At the r2SCAN, harmonic level, SrTi₂Nb₂O₆ (P4/mmm) (at: A) shows a frequency of the lowest-lying optic mode at the Brillouin-zone centre (r²SCAN, imaginary taken as negative) of 72 cm-1, a frequency of the top phonon branch at Γ at the r2SCAN level, ignoring LO-TO splitting of 647 cm-1, a lowest phonon frequency at cell-doubling wave vectors from r2SCAN (negative values denote imaginary modes) of -132 cm-1, a most negative vibrational frequency with the r2SCAN meta-GGA (0 if all frequencies are real) of -132 cm-1, a maximum phonon frequency (r2SCAN) of 726 cm-1 and a lowest phonon at A (negative if imaginary) by r2SCAN of -132 cm⁻¹.
At the DFT-r2SCAN level, wurtzite AlN (P63mc) shows an electron density-of-states effective mass of 0.31 m_e, a m*_DOS,h of 1.77 m_e, a minimum interband spacing to the next-higher band over near-edge electron states of 2.56 eV, a minimum directional electron effective mass of 0.31 m_e, a maximum directional electron effective mass of 0.32 m_e and a splitting between the spin-up and spin-down conduction band minima of 0.00 eV.
At the Meep, on r2SCAN level, Ca₃Ag₂Al₇ (R3̄m) shows an image contrast of the mask's dense lines of 93.6 % and a two-pitch best-focus delta of the mask of 17.5 nm.
At the DFT-HSE06 level, BaZn(BO₃)F (P6̄) shows a theoretical minimum direct band gap of 6.15 eV.